Calculated properties

GGA-PBEsol predicts that ordered ZnSe0.5S0.5 [P-4m2, no. 115] has a highest zone-center phonon frequency of the computed cell of 301.6 cm^-1 and an excess enthalpy over a mechanical mixture of F-43m ZnS and F-43m ZnSe of 9.871 meV/atom.

r²SCAN gives zinc diarsenide [P-3m1, no. 164] a highest zone-center phonon frequency of the computed cell of 199.3 cm^-1.

r2SCAN+D3(BJ)-ATM gives ordered Cs0.5Rb0.5MgCl3 [Fm-3m, no. 225] a highest zone-center phonon frequency of the computed cell of 289.4 cm^-1 and an excess enthalpy over a mechanical mixture of Pm-3m RbMgCl3 and Pm-3m CsMgCl3 of 1.442 meV/atom.

r²SCAN predicts that Mg2MoO5 [Cmcm] has a highest zone-center phonon frequency of the computed cell of 859.6 cm^-1.

r2SCAN+D4 predicts that ordered InBr2.5Cl0.5 [P1, no. 1] has a highest zone-center phonon frequency of the computed cell of 248.7 cm^-1 and an excess enthalpy over a mechanical mixture of C2/m InCl3 and C2/m InBr3 of 1.510 meV/atom.

r²SCAN gives SnTiO4 [Cmmm, no. 65] a highest zone-center phonon frequency of the computed cell of 785.2 cm^-1.

GGA-PBEsol predicts that GaCs4I5 [I4, no. 79] has a highest zone-center phonon frequency of the computed cell of 108.3 cm^-1.

r²SCAN predicts that AlGa3P2AsSb [Pmm2] has a highest zone-center phonon frequency of the computed cell of 403.4 cm^-1 and an excess enthalpy over a mechanical mixture of Pmm2 Ga4P2AsSb and Pmm2 Al4P2AsSb of -7.124 meV/atom.

HSE predicts that ordered Ga0.625Al0.375Sb0.25As0.75 [Amm2, no. 38] has a highest zone-center phonon frequency of the computed cell of 371.1 cm^-1 and an excess enthalpy over a mechanical mixture of Amm2 Ga5Al3Sb8 and Amm2 Ga5Al3As8 of 17.10 meV/atom.

HSE predicts that barium metaplumbate [I4/mcm, no. 140] (on the lattice of BaZrO3) has a highest zone-center phonon frequency of the computed cell of 731.2 cm^-1.

PET-OMat-S (machine-learned potential) predicts that Zn4HgCdSe2Te4 [P2, no. 3] has a highest zone-center phonon frequency of the computed cell of 191.6 cm^-1.

GGA-PBEsol predicts that Sn3PbTe3Se [Amm2, no. 38] (remark: doubtful: the cells may differ in a second way, such as a distortion that only some of them made, so their differences needn't come from the stated change) has a highest zone-center phonon frequency of the computed cell of 127.5 cm^-1.

PET-OMat-S (machine-learned potential) gives Al2In4NAs5 [Pm, no. 6] a highest zone-center phonon frequency of the computed cell of 457.4 cm^-1.

r2SCAN+D3(BJ) predicts that Rh2IrP3I5Cl [Cm, no. 8] has a highest zone-center phonon frequency of the computed cell of 476.1 cm^-1 and an excess enthalpy over a mechanical mixture of P31m Rh3P3I5Cl and P31m Ir3P3I5Cl of -2.260 meV/atom.

HSE predicts that Cd3SeSTe [C2221, no. 20] has a highest zone-center phonon frequency of the computed cell of 262.4 cm^-1 and an excess enthalpy over a mechanical mixture of I-4m2 Cd3Se2Te and I-4m2 Cd3S2Te of 0.672 meV/atom.

DFT-LDA gives BGe2P [I-42d] a highest zone-center phonon frequency of the computed cell of 677.2 cm^-1.